First-principles data

Within r²SCAN+rVV10, BaNb7O9(001) on VN(100) is found to have an ideal work of separation of 2.04 J/m², a minimum atom–atom distance between film and substrate of 2.18 Å and a work function difference (BaNb7O9 minus VN) of -1.03 eV.
the Si(111)/SrSi interface, with segregated Ga was studied in r²SCAN with HSE06 band edges (remark: this method failed its lab check), where its n-SBH equals 0.74 eV and its p-SBH equals 0.38 eV.
Within r²SCAN+rVV10, BaSb2O6(11-20) on HfSiO4(110) is found to have an ideal work of separation of 1.73 J/m², a minimum atom–atom distance between film and substrate of 1.62 Å and an interface dipole of -0.37 eV.
Within r²SCAN+rVV10, P42/nmc ZrO2(001) on Fm-3m ZrN(100) (remark: carriers leaked into the film; this method missed its lab check) is found to have a high-frequency relative permittivity ε_∞ of the film normal to the interface of 4.76.
Within a dielectric-dependent hybrid + spin-orbit coupling, the PbZr0.25Sn0.75O3/BaHf0.75Ti0.25O3 interface, coherently strained to (001)-oriented BaHf0.75Ti0.25O3 is found to have a valence band offset E_v(PbZr0.25Sn0.75O3) − E_v(BaHf0.75Ti0.25O3) of 0.778 eV, a calculated energy gap of PbZr0.25Sn0.75O3 of 3.408 eV and a calculated energy gap of BaHf0.75Ti0.25O3 of 4.409 eV.
Within r²SCAN+rVV10, CuCl(100) on cubic ZnS(100), lattice match 2 is found to have a work of separation W_sep of 1.65 J/m², a d_min across the interface of 2.16 Å and an interface dipole of -0.64 eV.
VN(100) on BaZnF4(010) was studied in r²SCAN+rVV10, where its minimum atom–atom distance between film and substrate equals 2.21 Å and its interface dipole equals 0.89 eV.
Within a dielectric-dependent hybrid + spin-orbit coupling, the Ba0.5Pb0.5Hf0.5Ge0.5O3/BaSnO3 interface, coherently strained to (001)-oriented Ca0.5Pb0.5ZrO3 is found to have a valence band offset E_v(Ba0.5Pb0.5Hf0.5Ge0.5O3) − E_v(BaSnO3) of 0.664 eV, a calculated energy gap of Ba0.5Pb0.5Hf0.5Ge0.5O3 of 4.569 eV and a calculated energy gap of BaSnO3 of 3.337 eV.
Within r²SCAN+rVV10, Fd-3m LaRh2(100) on I4/mcm AgAuF4(100) is found to have a minimum atom–atom distance between film and substrate of 2.18 Å and an interface dipole of -3.12 eV.
FePt(001) on KMgF3(100) was studied in r²SCAN+rVV10 (remark: this method failed a lab check: work of separation), where its ideal work of separation equals 1.05 J/m².
Within r²SCAN+rVV10 with HSE06 band edges, BaSe(100)/Mg2SiO4(100) is found to have a valence band offset E_v(BaSe) − E_v(Mg2SiO4) of 2.17 eV and a conduction band offset E_c(BaSe) − E_c(Mg2SiO4) of -1.95 eV.
amorphous B0.8Y0.2O1.5 deposited on 4H-SiC was studied in r²SCAN with hybrid band edges (remark: a learned potential made the glass), where its VBO (barrier for holes) equals 2.598 eV.